Computed values

Task: estimate the r2SCAN+U result for K3Fe5F15 (Pbam).
Answer: ΔEf -2.75 eV atom⁻¹

Q: What does r2SCAN+U give for Ba4CaCu2Cr4F28 (C2)?
A: The shortest Cr–F bond length is 1.76 angstrom, the shortest Cu–F bond length is 1.83 angstrom, the shortest Ca–F bond length is 2.29 angstrom and the shortest Ba–F bond length is 2.58 angstrom.

Task: estimate the DFT (r2SCAN) result for Nb2WFe (P4/mmm).
Answer: m(Nb) -0.31 Bohr magnetons, m(W) 0.10 Bohr magnetons and m(Fe) 2.21 Bohr magnetons

As measured, Be(NH3)4Cl2 (phase not stated) has a formation enthalpy of -1089.5 kJ/mol (298.15 K).
Task: estimate the r2SCAN+rVV10 result for Be(NH3)4Cl2 (Pna21).
Answer: ΔEf -0.73 eV atom⁻¹

Task: estimate the DFT (r2SCAN) result for AlIrO4 (Cmmm).
Answer: relative change in magnetic moment per unit volumetric strain, (dM/M)/(dV/V) 0.34 and hydrostatic bulk modulus 246 GPa

Q: What does DFT (r2SCAN) give for Ra3In4O9 (R-3m)?
A: The atomic volume is 15.8 A^3/atom.

Task: estimate the DFT (r2SCAN) result for BaIr3Zn2 (P6/mmm).
Answer: unsigned quadrupole coupling constant (QCC) of Zn 28.3 MHz and highest-frequency Zn NQR line 8.49 MHz

Q: What does DFT (r2SCAN) give for Ba2Sr6Ir (Fm-3m)?
A: The m(Ba) is 0.05 Bohr magnetons.